| Compound | Case | Method | Remark | Effective coordination number averaged over Sr sites | Mean Sr–ligand bond length [Å] | Average atoms-in-molecules (AIM) charge on strontium [e] | Shortest Sr–V_O distance [Å] | Mean Δ(bond vector) far from dopants [Å] |
|---|---|---|---|---|---|---|---|---|
| a free-standing (010) film of 6 cation layers cut from polar orthorhombic (Pca21) Hf0.5Zr0.5O2 | polar axis c, Hf and Zr in alternate planes, 2×1 cell, bare, doped with 1 Sr for Hf and 1 O vacancy per 53 Å² cell, dopants in the outermost cation layer | r2SCAN+rVV10 | not checked against measurements | 4.8 | 2.503 | 1.65 | 1.75 | 0.02 |